[r²SCAN] extra Y atom in organosilicate glass (SiCOH) with one methyl group to each Si, in charge state +1, mean value across supercells (remark: the glass is a bond-switching model; a saddle is unconfirmed): Bader charge of Y at the migration saddle point = 2.15 e, total spin magnetic moment at the top of the migration barrier = 0.0 μ_B, d_min(Y–X), X = any atom, migration saddle point = 1.98 Å, elastic strain energy of the glass network at the migration transition state = 9.69 eV
[r²SCAN] amorphous indium gallium zinc oxide with an atomic ratio of In:Ga:Zn = 10:1:1, In atom (bonded to 6 O; 2.40 Å from the defect) at interstitial H (charge -1; as a hydroxyl; nearest metals In at 2.4 Å, In at 2.7 Å, In at 2.8 Å, Ga at 2.9 Å and In at 3.4 Å) (remark: such values missed their lab check, which had only other elements; a learned potential made the glass; the structure isn't a minimum in HSE06; it may ionize in a larger cell; metals trap two of the electrons, and in HSE06 such forms are almost never as stable as charge +1; includes a lasting rearrangement of the glass): nuclear quadrupole interaction constant C_Q(¹¹⁵In) = 168 MHz, η (EFG) = 0.53
[HSE06//r2SCAN+rVV10] Ge(100)-(2×1) with mixed OH/H termination (one OH and one H on every dimer, all OH on a common side of the row) in which 3.1 OH/nm² have been swapped for Cl, removal of one surface atom as GeCl2(g), 1.28 nm² surface cell (remark: not checked against measurements; an upper bound): E_removal (easiest site found, any ligands from the surface) = 4.07 eV
[HSE06 on r2SCAN+rVV10 geometries] layered hexagonal phase of ZnO containing sodium at 16.7% and indium at 16.7% of the cation sites, constrained to stay flat, fully relaxed, single Zn32Na8In8O48 SQS (remark: this method missed its lab check): calculated bandgap (counting any defect levels) = 1.73 eV
[transition-state theory on rev-vdW-DF2//r2SCAN+rVV10] a-Si3N4 surface at coverages of 4.3 nm⁻² for NH2 and 4.3 nm⁻² for NH, etch step (*N)2(*NH)SiF + HF(g) → (*N)(*NH)SiF2 + *NH (HF breaking the Si-N back bond (to *N)), Si center, neighbors before reaction F (1.61 Å), N (1.70 Å), N (1.78 Å) and N (1.82 Å), scission of the 1.78 Å bond, 1.16 nm² cell (remark: r2SCAN+rVV10 missed its lab check on barriers; a higher saddle may lie on the way; its edge-sharing tetrahedra may be unusually reactive; one patch of a glass that a learned potential made; one site of one small amorphous model; the surface is metastable, as it has a lower form): decadic logarithm of the barrier-crossing frequency per vacant site in s⁻¹ from the gas at 1 Torr and 250 °C = -4.4, decadic logarithm of the barrier-crossing frequency per vacant site in s⁻¹ from the gas at 1 Torr and 600 °C = -1.8
[r2SCAN+rVV10] clean Ru(0001) surface, band of the torsion of CH3 bonded to C (the higher in wavenumber of 2 such; one mode per cell) at the reacting site after the step SiH3(NiPr2) → SiH3* + NiPr2*, cell area 1.0 nm² (remark: such values missed their lab check in r2SCAN+rVV10; the product may have lower forms): harm. freq. = 358 cm⁻¹, harmonic frequency of the deuterated isotopologue (D replacing H) = 285 cm⁻¹
[HSE] monoclinic HfO2 (P21/c), Sr on Hf's site next to W on Hf's site, charge -1, spin 1/2, about C1 symmetry, nucleus: Hf with 7 O at 2.06 to 2.26 Å, 3.45 Å from the atom with the most spin: Voronoi atomic spin population ρ = 0.003 electrons, d-projected spin magnetization within the atom's PAW sphere = 0.002 electrons
[LC-ωPBE-D3(BJ)/SMD//B3LYP-D4] Si-Si bond scission by HF2⁻(aq) in Si(OSiH3)(SiH3)2-SiH3 (a molecular model of Si under native oxide), 3 added explicit waters, c(etchant) = 1 mol/L, along the associative path (remark: this method missed its lab check; in ωB97M-V/SMD it lies below a neighboring minimum, so is no barrier from that side): ΔG(separated reactants → TS2) for Si–Si bond cleavage at 25 °C = 91.6 kJ/mol, free energy at 25 °C of the third activated complex (2 hydrogen transfers) with the separated reactants taken as zero = 92.8 kJ/mol
[B3LYP-D4/C-PCM] initial intermediate of acidic (H3O⁺) hydrolysis of the Si-N bond in the silicon nitride cluster Si(NH2)2(OH)-NHSiH3 in water, 1 further explicit water, etchant at 1 mol/L, associative path; at this point: adduct: Si-N bond distance (bond to the leaving group) = 1.728 Å
[PBE0-D3(BJ)//ωB97X-D3(BJ)] the gas-phase dissociative ionization e⁻ + FeCp(SiH3)(CO) → Fe(SiH3)(CO)⁺ (rearranged) + Cp + 2 e⁻ (remark: not checked against measurements; a ground state's spin is unsure): thermochemical reaction threshold ΔE(0 K) = 10.76 eV
[LDA] Be-alloyed rock-salt ZnO containing 4 Be in place of Zn per 16 formula units, single quasirandom configuration, fully relaxed at zero pressure (remark: not checked against measurements; the rock-salt cell is probably only metastable; the rock-salt cell is far from its ideal form; functionals give different forms of the rock-salt cell): energy relative to 0.75 wurtzite ZnO + 0.25 wurtzite BeO = 415.8 meV per formula unit
[GGA-PBEsol] Ru36Mo24N40 in the amorphous state, liquid-quenched (remark: some light atoms bonded to each other; not fully relaxed; a learned potential made the glass): DOS at the Fermi level = 0.59 states/(eV atom)
[optB88-vdW on rev-vdW-DF2 geometries] clean rutile SnO2 (110) surface, ordered monolayer of the thiol C6H5F9S (R-SH → RS* + H*, R = 1H,1H,2H,2H-perfluorohexyl, H* on a surface anion) (remark: not checked against measurements; sensitive to the slab's thickness; a small difference, which magnifies errors): differential reaction energy per molecule from 1.86 to 2.33 molecules/nm² (negative = favorable) = -2.6 eV, differential reaction energy per molecule from 2.33 to 3.11 molecules/nm² (negative = favorable) = -2.3 eV
[GGA-PBEsol] perfect crystal of fluorite NiSi2, (113) planes pulled apart along their normal at 0 K, in-plane lattice constrained, no shear, smallest repeat cell with slip ruled out, positive for tension: normal stress under 18% tensile strain = 24.0 GPa, normal stress under 21% tensile strain = 25.6 GPa, normal stress under 22.5% tensile strain = 26.1 GPa, normal stress under 23.25% tensile strain = 25.8 GPa, normal stress under 24% tensile strain = 25.2 GPa, normal stress under 27% tensile strain = 22.8 GPa
[r2SCAN+rVV10] α-cristobalite SiO2(101) with 4.9 single silanols per nm², band of the Si-O stretch of O bonded to Hf and Si (one mode per cell) at the reacting site after the step O-H* + HfCp2Me2 → O-Hf(C5H5)2Me* + CH4, 1.6 nm² cell (remark: not checked against measurements; the product may have lower forms): out-of-plane IR intensity per cell = 330 km/mol
[r2SCAN+rVV10//rev-vdW-DF2] adsorbed Ni(CH2CHCH2)2 on NiSi(111) (mixed Ni/Si termination, N(CH3)2 precoverage 2.6 nm⁻²), surface cell area 1.16 nm² (remark: the same calculation in rev-vdW-DF2 missed its lab check on clean surfaces; the layer rearranges into a higher form than its reference, and a lower one may exist): surface binding energy of the adsorbate, Eb (negative if bound) = -1.86 eV